Crystal & Symmetry & Functional & Result \\
\hline
Ni2ZrGe2 & I4/mmm & SCAN & V/N 14.5 Å³/atom \\
Zr3Se4Te2 & P-3m1 & rev-vdW-DF2 & theoretical bandgap 0.00 eV \\
MgLi₂SnSe₃Te & #8 & PET-OMat-S (machine-learned potential) & formation energy from the elements -0.88 eV atom⁻¹ \\
Ba₂ZnCu & #123 & PET-MAD-S 1.6 (machine-learned potential) & G_VRH 13.83 GPa; Young's modulus (Voigt–Reuss–Hill average) 35.05 GPa; elastic tensor component C11 41.67 GPa; elastic tensor component C12 17.45 GPa; elastic tensor component C13 16.19 GPa; elastic tensor component C33 43.02 GPa \\